First-principles data

At the HSE06 on r2SCAN geometries level, Sb on Si's site at the 30° Shockley partial in elemental silicon (Si) in Fd-3m, no. 227 (Burgers vector 1/6⟨112⟩, line along ⟨110⟩, glide plane (111), core structure: glide set, with its core atoms paired along the line, one defect per 15.4 Å of line) (remark: the same calculation in r2SCAN missed its lab check) shows a binding energy to the dislocation (positive if they attract, charge +1) of 0.20 eV.
According to r²SCAN, N on As's site at the As core of the Lomer edge dislocation in gallium(III) arsenide (GaAs) in F-43m, no. 216 (Burgers vector 1/2⟨110⟩, line along ⟨110⟩, glide plane (001), core structure: 5/7 ring, one defect per 16.0 Å of line) (remark: this method missed its lab check in Si; the crystal between the cell's cores is strongly sheared) has a binding energy to the dislocation (positive if they attract, Fermi level 0.24 eV above the valence band) of 1.75 eV and a binding energy to the dislocation (positive if they attract, Fermi level 0.37 eV above the valence band) of 1.75 eV.
According to r²SCAN, the Si vacancy at the C core of the basal 90° Shockley partial in SiC in P63mc (4H polytype, Burgers vector 1/3⟨1-100⟩, line along ⟨11-20⟩, glide plane (0001), core structure: glide set, with the double-period reconstruction, one defect per 12.3 Å of line) (remark: this method missed its lab check in Si; a neighbour fills the vacancy at the core or in the bulk) has a binding energy to the dislocation (positive if they attract, Fermi level at mid-gap, charge 0 at the core and +1 in the bulk) of 2.79 eV, a binding energy to the dislocation (positive if they attract, charge +2) of 2.38 eV, a binding energy to the dislocation (positive if they attract, charge +1) of 2.47 eV, a binding energy to the dislocation (positive if they attract, charge 0) of 3.22 eV, a binding energy to the dislocation (positive if they attract, charge -1) of 2.75 eV and a binding energy to the dislocation (positive if they attract, charge -2) of 2.63 eV.